Computed values

Crystal	Case	Method	Remark	Initial-state Ga 1s binding-energy shift (relative to its element's mean in the defect-free film) [eV]	Initial-state Ga 1s binding-energy shift (relative to the same atom without the defect) [eV]
InGaZnO₄ in the amorphous phase	Ga atom (bonded to 4 O; 3.50 Å from the defect) at interstitial H (charge -1; as H on metal; nearest metals Zn at 1.6 Å, Zn at 1.8 Å, Ga at 2.6 Å, Zn at 2.7 Å and In at 3.2 Å)	r²SCAN	not checked against measurements; a learned potential made the glass; usually not the lowest form at this charge; without the cell's charged background, about 0.2 eV higher per unit of positive charge; with the core hole its sign may differ	0.15	-0.15